Calculated properties

compound, symmetry, theory, result
Rb2Zn4As3H, P-3m1, r2SCAN+D3, net magnetic moment μ 0.0 μ_B/atom
orthorhombic KThP3O10, P212121, "r2SCAN, of the electrons alone, at long wavelengths", real part of the refractive index 1.654; linear birefringence 0.013